silicon nitride wet-etch step in which aqueous F⁻ with NH$_{4}$⁺ breaks the Si-N bond of the model cluster Si(NHSiH$_{3}$)F$_{2}$-NHSiH$_{3}$, 3 further explicit waters, etchant at 1 mol/L, its parts already together, an alternative to the lowest path found, associative path | PBE0-D3(BJ)/SMD//B3LYP-D4 (remark: this method missed its lab check; ωB97M-V's Si-N barriers are far below those from measured etch rates) | ΔG‡(25 °C, largest rise from reactants or any earlier minimum) 53.9 kJ/mol
ordered Hf$_{0.5}$Zr$_{0.5}$O$_{2}$ (space group Pc, no. 7), complex formed by an Al-on-Hf substitution and a La-on-Hf substitution, polar orthorhombic phase, Hf and Zr in alternate (001) planes, charge -2, atom: Al with 5 O at 1.83 to 2.15 Å, part of the defect | PBEsol ΔSCF on r2SCAN geometries (remark: such values missed their lab check, which had only other elements) | ΔE$_{B}$(Al 2p) relative to Al_Hf (q = -1) -0.20 eV